r²SCAN+rVV10 predicts that Ce dopant on the Hf site at the 180° (010) domain wall in orthorhombic Pca2_1 Hf$_{0.5}$Zr$_{0.5}$O$_{2}$ (with the tetragonal pattern kept and the polar layers in register, cations ordered in planes that alternate along c, charge 0, defect at (0, 0, 0) of the non-polar parent's cell, one defect per 53 Å² of wall, wall moving with oxygen staying in its cation tetrahedron) (remark: not checked against measurements; the wall slides freely from some places) has a highest overall climb for the wall to pass the defect (easier direction) of 0.389 eV and a highest overall climb for the wall to pass the defect (harder direction) of 0.416 eV.

LDA on r²SCAN+rVV10 geometries predicts that Gd in place of Hf at the 180° domain wall on (110) in polar orthorhombic (Pca21) HfO2 (with the tetragonal pattern reversed and the polar layers in register, charge -1, defect at (0, 0, 0) of the non-polar parent's cell, one defect per 73 Å² of wall, wall moving with oxygen crossing the cation plane) (remark: not checked against measurements; depends on the cell's width; uncorrected for its images' field, which can attract the wall) has a highest overall climb for the wall to pass the defect (easier direction) of 0.322 eV and a highest overall climb for the wall to pass the defect (harder direction) of 0.369 eV.

LDA on r²SCAN+rVV10 geometries predicts that Zr dopant on the Hf site at the 180° (010) domain wall in orthorhombic Pca2_1 HfO$_{2}$ (with the tetragonal pattern kept and the polar layers in register, at -2% biaxial strain across the polar axis, charge 0, defect at (0, 0, 0) of the non-polar parent's cell, one defect per 52 Å² of wall, wall moving with oxygen staying in its cation tetrahedron) (remark: not checked against measurements) has a highest overall climb for the wall to pass the defect (easier direction) of 0.105 eV and a highest overall climb for the wall to pass the defect (harder direction) of 0.111 eV.

r²SCAN+rVV10 gives La in place of Hf paired with a vacancy of O at the 180° domain wall on (110) in polar orthorhombic (Pca21) Hf0.5Zr0.5O2 (with the tetragonal pattern reversed and the polar layers in register, cations ordered in planes that alternate along c, charge +1, defect at (0, 0, 0) and (0.25, -0.25, -0.25) of the non-polar parent's cell, 3-fold O site, one defect per 74 Å² of wall, wall moving with oxygen crossing the cation plane) (remark: not checked against measurements; the defect changes its form as the wall passes; a layer can be half reversed, so the wall's places are only nominal; the wall slides freely from some places; depends on the cell's width; uncorrected for its images' field, which can attract the wall) a highest overall climb for the wall to pass the defect (easier direction) of 0.988 eV and a highest overall climb for the wall to pass the defect (harder direction) of 1.469 eV.

r²SCAN+rVV10 predicts that magnesium replacing zinc paired with a vacancy of oxygen at the 180-degree domain wall on (21$\bar{3}$0) in wurtzite ZnO (an IDB* with a kink every 2½ cells, whose step moves those kinks, charge 0, defect at (0.333, 0.667, 0) and (-0.333, 0.333, 0) of the non-polar parent's cell, one defect per 89 Å² of wall) (remark: not checked against measurements) has a highest overall climb for the wall to pass the defect (easier direction) of 0.659 eV, a highest overall climb for the wall to pass the defect (harder direction) of 0.659 eV and a barrier for the same area of wall without the defect of 0.491 eV.